GGA-PBE predicts that a sheet of NbMoS2Se2 (remark: doubtful) has a WF of 5.63 eV.

PET-OMAD-S (machine-learned potential) gives Al2AsSb (P4/mmm) (at 4 GPa) (remark: without LO-TO splitting) a highest phonon wavenumber at q = 0 (without LO–TO splitting) of 293 1/cm.

GGA-PBEsol gives cubic NaKGeF6 (F-43m) ((001) biaxial strain, ε_∥ = -1.5%, ε_⊥ = 0) a strain-induced change in total energy of 2.850 meV per atom and an average in-plane normal stress (+ tensile, − compressive) of -1.549 GPa.

r²SCAN predicts that orthorhombic Cr4OS3I4 (Pmm2) has a largest on-site spin moment of 3.104 Bohr magnetons.